transition-state theory on optB88-vdW//r2SCAN+rVV10 run on TiN(100) (clean surface), tricarbonyl(cycloheptatriene)molybdenum adsorbed on a full inhibitor layer of trimethoxy(propyl)silane (bound by Si(nPr)(OMe)3 → SiC5H13O2* + CH3O*; 1.7 per nm²), 1.78 nm² cell, gas at 10 Pa (remark: not checked against measurements; with estimated vibrations) finished: log10 of the equilibrium fractional coverage by the intact molecule, ignoring reactions (250 °C) = -6.2
ωB97M-V//r2SCAN+rVV10 run on amorphous HfO₂ surface with 6.7 OH groups per nm² after bis(tert-butylimido)bis(dimethylamido)molybdenum reacts with O-H* to form O-Mo(NtBu)2(NMe2)* and release dimethylamine, reaction Mo(NtBu)2(NMe2)* + H2 → MoH(NtBu)(NHtBu)(NMe2)*, 2.39 nm² cell (remark: not checked against measurements; one patch of a glass that a learned potential made; other bonds change too; the reference surface relaxed to a lower form) finished: activation barrier (from the adsorbed state) = 1.51 eV, transition-state energy (relative to the separated reactants) = 1.42 eV, reaction energy (from the separated reactants to the adsorbed products) = -0.02 eV